Computed values

Au$_{2}$ScZn (Fm-3m), (110)-oriented surface, 9.2 Å slab by HSE06 (remark: doubtful: it includes the strain energy of another functional's geometry) → surface energy per unit area 1.11 J m⁻²
C$_{2}$CaCoFe (I-4m2), (100)-oriented surface, 10.2 Å slab by optPBE-vdW (remark: doubtful: it includes the strain energy of another functional's geometry) → surface energy per unit area 2.10 J m⁻²
AlTe$_{2}$Y$_{6}$ (P-62m), (10-10)-oriented surface, 21.3 Å slab by LDA (remark: doubtful: it includes the strain energy of another functional's geometry) → surface energy per unit area 0.84 J m⁻²
BaPRu (P4/nmm), (101)-oriented surface, 11.2 Å slab by PBEsol → surface energy per unit area 0.99 J m⁻²
CNNb$_{2}$ (Imm2), (100)-oriented surface, 4.5 Å slab by PET-OMAD-S (machine-learned potential) → surface energy per unit area 2.82 J m⁻²
Ti2IrSi2 (C2/m), (010) surface, 5.8 Å film by PET-OMAD-S (machine-learned potential) → surface energy per unit area 2.37 J m⁻²
AuBaGeIn$_{2}$ (I4mm), (100)-oriented surface, 4.7 Å slab by PET-OMAD-S (machine-learned potential) → surface energy per unit area 0.67 J m⁻²
AlAs$_{2}$Ga$_{2}$P (Imm2), (010)-oriented surface, 11.9 Å slab by MS2 (remark: doubtful: it includes the strain energy of another functional's geometry) → surface energy per unit area 0.71 J m⁻²